DFT results

Task: estimate the DFT-r2SCAN result for SrAu2ZnAl intermetallic (I-4m2, tetragonal).
Answer: R at λ = 450 nm 69 %, R at λ = 550 nm 71 %, R at λ = 633 nm 66 % and R at λ = 650 nm 67 %

Q: What does DFT-r2SCAN give for LaMgAu4Zn2 (R-3m)?
A: The R at λ = 450 nm is 62 %, the R at λ = 550 nm is 63 %, the R at λ = 633 nm is 70 % and the R at λ = 650 nm is 70 %.